Computed values

At the PET-MAD-S 1.6+D3(BJ) (machine-learned potential) level, monoclinic Ge₂TeSSe₂ (P2₁) shows a polycrystalline shear modulus in the Voigt-Reuss-Hill approximation of 8.50 GPa, a Young's modulus E in the Hill approximation of 21.32 GPa, a maximum phonon frequency at Γ (simulation cell) of 371.6 cm⁻¹ and an isotropic Poisson ratio (VRH) of 0.254.
At the MACE-MPA-0 (machine-learned potential) level, tetragonal TaTl₂KSe₄ (I4̄2m) shows a polycrystalline shear modulus in the Voigt-Reuss-Hill approximation of 5.09 GPa, a Young's modulus E in the Hill approximation of 14.01 GPa, an elastic stiffness coefficient c11 of 40.27 GPa, an elastic stiffness coefficient c12 of 9.27 GPa, an elastic stiffness coefficient c13 of 10.09 GPa and an elastic stiffness coefficient c33 of 31.98 GPa.
According to SevenNet-l3i5 (machine-learned potential), rhombohedral Nb₂Zr₂Hf₃N₇ (R3m) has a polycrystalline shear modulus in the Voigt-Reuss-Hill approximation of 109.8 GPa, a Young's modulus E in the Hill approximation of 289.9 GPa, an elastic stiffness coefficient c11 of 431.0 GPa, an elastic stiffness coefficient c12 of 200.2 GPa, an elastic stiffness coefficient c13 of 209.2 GPa and an elastic stiffness coefficient c33 of 339.6 GPa.
According to LDA, wurtzite CdTe (P63mc) has a polycrystalline shear modulus in the Voigt-Reuss-Hill approximation of 13.57 GPa, a Young's modulus E in the Hill approximation of 37.05 GPa, an elastic stiffness coefficient c11 of 65.15 GPa, an elastic stiffness coefficient c12 of 39.21 GPa, an elastic stiffness coefficient c13 of 32.11 GPa and an elastic stiffness coefficient c33 of 75.56 GPa. Experiment gives CdTe (F-43m) a shear modulus of 14.2 GPa and a Young's modulus of 37.3 GPa.